Calculated properties

Task: estimate the HSE06 on r2SCAN geometries result for an In atom (bonded to 6 O at 2.06 to 2.33 Å) in a-InZnO (In:Zn = 5:1) (pristine, quenched model 2) (remark: such values missed their lab check, which had only other elements; a learned potential made the glass).
Answer: ¹¹⁵In C_Q 232 MHz